Within PBE+D3(BJ), In8Te3Se3S2 [P3m1] (+2.4% shear strain between [11-20] and [0001]) is found to have an avg. NN distance rNN of 2.701 Å, a shortest bond length from Se to its first coordination sphere of 2.675 Å and a longest Se–X distance (X = first-shell neighbor) of 2.680 Å.
delta′-LiAl3 [Pm-3m] (+1.5% uniaxial strain along [111], other dimensions held) was studied in DFT-PBEsol, where its avg. NN distance rNN equals 2.835 Å, its shortest bond length from Li to its first coordination sphere equals 2.835 Å and its longest Li–X distance (X = first-shell neighbor) equals 2.863 Å.
hexagonal HfTiB4 [P6/mmm] (+3.6% strain along the [0001] axis, no transverse cell relaxation) was studied in DFT-r2SCAN, where its avg. NN distance rNN equals 2.016 Å, its shortest bond length from B to its first coordination sphere equals 1.780 Å and its longest B–X distance (X = first-shell neighbor) equals 1.780 Å.
Within DFT-PBE, cubic VMnCoAl [F-43m] (at the lattice parameters of NbMnCoAl) is found to have an avg. NN distance rNN of 2.573 Å and an average V-site bond length (8 nearest neighbors) of 2.573 Å.
rhombohedral HgZnSeTe [R3m] (at the lattice parameters of CdZnSeTe) was studied in DFT-PBE, where its avg. NN distance rNN equals 2.635 Å and its average Hg-site bond length (4 nearest neighbors) equals 2.768 Å.
tetragonal Ba2BiNbO6 [P4/mmm] (at the lattice parameters of Sr2BiNbO6) was studied in DFT-PBE, where its avg. NN distance rNN equals 2.246 Å and its average Ba-site bond length (12 nearest neighbors) equals 3.022 Å.
Within DFT-PBE, cubic Pt3ZnO4 [Pm-3n] (at the lattice parameters of Pd3ZnO4) is found to have an avg. NN distance rNN of 2.089 Å and an average Pt-site bond length (4 nearest neighbors) of 2.032 Å.
Within DFT-PBEsol, cubic Ni4TiSiO8 [F-43m] (at the lattice parameters of Ni4TiGeO8) is found to have an avg. NN distance rNN of 1.838 Å and an average Si-site bond length (4 nearest neighbors) of 1.684 Å.
ilmenite-type CdSnO3 (at the lattice parameters of CaSnO3) was studied in DFT-PBEsol, where its avg. NN distance rNN equals 2.105 Å and its average Cd-site bond length (6 nearest neighbors) equals 2.366 Å.
Within DFT-PBEsol, CuPt-ordered InGaAs2 [R3m] (-1.5% biaxial strain in the (0001) plane, other dimensions held) is found to have an avg. NN distance rNN of 2.484 Å, a shortest bond length from As to its first coordination sphere of 2.443 Å and a longest As–X distance (X = first-shell neighbor) of 2.611 Å.
cubic Ta6SnGe [Pm-3] (+1.5% (001) biaxial strain, out-of-plane dimension fixed) was studied in DFT-PBEsol, where its avg. NN distance rNN equals 2.675 Å, its shortest bond length from Ge to its first coordination sphere equals 2.910 Å and its longest Ge–X distance (X = first-shell neighbor) equals 2.936 Å.
Within DFT-PBE, monoclinic SnSiO4 [C2] (-3% (001) biaxial strain, out-of-plane dimension fixed) is found to have an avg. NN distance rNN of 1.707 Å, a shortest bond length from Si to its first coordination sphere of 1.620 Å and a longest Si–X distance (X = first-shell neighbor) of 1.644 Å.
Within DFT-PBEsol, orthorhombic HfZrO4 [Cmmm] (+1.6% strain along the [001] axis, no transverse cell relaxation) is found to have an avg. NN distance rNN of 2.091 Å, a shortest bond length from O to its first coordination sphere of 2.080 Å and a longest O–X distance (X = first-shell neighbor) of 2.111 Å.
Within DFT-PBE, cubic CdTe [Fm-3m] (at the lattice parameters of MnTe) is found to have an avg. NN distance rNN of 2.882 Å and an average Cd-site bond length (6 nearest neighbors) of 2.882 Å.
orthorhombic FeCo2Mn [Pmmm] (at the lattice parameters of FeCo2Pt) was studied in DFT-PBEsol, where its avg. NN distance rNN equals 2.544 Å and its average Mn-site bond length (12 nearest neighbors) equals 2.571 Å.
Within DFT (LDA), cubic TiC [Fm-3m] (at the lattice parameters of VC) is found to have an avg. NN distance rNN of 2.046 Å and an average Ti-site bond length (6 nearest neighbors) of 2.046 Å.
rhombohedral GeSi6 [R3m] (applied [11-20]–[1-100] shear of +4.5%) was studied in DFT-PBE, where its avg. NN distance rNN equals 2.362 Å, its shortest bond length from Ge to its first coordination sphere equals 2.377 Å and its longest Ge–X distance (X = first-shell neighbor) equals 2.425 Å.
Within DFT-PBEsol, monoclinic Ta3VSe10 [Cm] (+2% (001) biaxial strain, out-of-plane dimension fixed) is found to have an avg. NN distance rNN of 2.399 Å, a shortest bond length from Se to its first coordination sphere of 2.321 Å and a longest Se–X distance (X = first-shell neighbor) of 2.596 Å.
Within DFT-PBEsol, Ba2F2ClI [P4mm] (+1% uniaxial strain along [110], other dimensions held) is found to have an avg. NN distance rNN of 2.870 Å, a shortest bond length from I to its first coordination sphere of 3.536 Å and a longest I–X distance (X = first-shell neighbor) of 4.531 Å.
Within DFT-r2SCAN, orthorhombic HfTi3Si8 [Amm2] (applied [100]–[010] shear of +6.75%) is found to have an avg. NN distance rNN of 2.444 Å, a shortest bond length from Ti to its first coordination sphere of 2.501 Å and a longest Ti–X distance (X = first-shell neighbor) of 2.937 Å.
Within rev-vdW-DF2, SbB2N3 [Amm2] (on the lattice of AlB2N3) is found to have an avg. NN distance rNN of 1.467 Å and an average Sb-site bond length (3 nearest neighbors) of 1.958 Å.
Ti3Ni4 [R-3] (+3.38% shear strain between [11-20] and [1-100]) was studied in DFT-r2SCAN, where its avg. NN distance rNN equals 2.430 Å, its shortest bond length from Ti to its first coordination sphere equals 2.420 Å and its longest Ti–X distance (X = first-shell neighbor) equals 2.922 Å.
Within DFT-PBEsol, tetragonal MnFe [P4/mmm] (-4.5% (100) biaxial strain, out-of-plane dimension fixed) (remark: doubtful) is found to have an avg. NN distance rNN of 2.316 Å, a shortest bond length from Mn to its first coordination sphere of 2.316 Å and a longest Mn–X distance (X = first-shell neighbor) of 2.425 Å.
Within DFT-PBEsol, SrSnO3 [R-3] (on the lattice of CdSnO3) is found to have an avg. NN distance rNN of 2.082 Å and an average Sr-site bond length (6 nearest neighbors) of 2.406 Å.